Formula & Space group & Method & Result \\
\hline
C$_{12}$H$_{34}$Cl$_2$N$_4$O$_2$P$_2$Pt & No. 2 & r2SCAN+rVV10 & stiffness coefficient c$_{24}$ 0.7 GPa; stiffness coefficient c$_{25}$ 0.5 GPa; stiffness coefficient c$_{26}$ 2.9 GPa; stiffness coefficient c$_{34}$ 0.6 GPa; stiffness coefficient c$_{35}$ -1.1 GPa; stiffness coefficient c$_{36}$ -0.4 GPa \\
PdPt$_9$Ga$_2$ & No. 123 & r2SCAN meta-GGA & avg. Bader vol. (Pd) 13.7 Å^3; avg. Bader vol. (Pt) 16.3 Å^3; avg. Bader vol. (Ga) 10.1 Å^3 \\